Compound	Symmetry	Case	Method	Remark	Result
Os	P63/mmc, hexagonal	C hopping between interstitial positions	r2SCAN	this method missed its lab check on diffusivities	classical migration barrier in the [001] direction (no zero-point correction) 1.38 eV; ZPE-corrected diffusion barrier along [001] 1.38 eV
titanium silicide TiSi2	Cmcm, orthorhombic	He hopping between interstitial positions	r2SCAN+rVV10 on rescaled r2SCAN geometries	not checked against measurements; reaching this path from the most stable site may cost more	classical migration barrier in the [001] direction (no zero-point correction) 0.83 eV; diffusion barrier along [001] with r2SCAN zero-point correction 0.77 eV
IrO2	P42/mnm	P migration by the interstitial mechanism	RPBE on rescaled r2SCAN geometries	not checked against measurements; reaching this path from the most stable site may cost more	classical migration barrier in the [001] direction (no zero-point correction) 2.06 eV; diffusion barrier along [001] with r2SCAN zero-point correction 1.97 eV
titanium nitride Ti2N	P42/mnm, tetragonal	He hopping between interstitial positions	RPBE on rescaled r2SCAN geometries	not checked against measurements; in at least one functional the barrier is too small to resolve	classical migration barrier in the [001] direction (no zero-point correction) 0.02 eV; diffusion barrier along [001] with r2SCAN zero-point correction 0.02 eV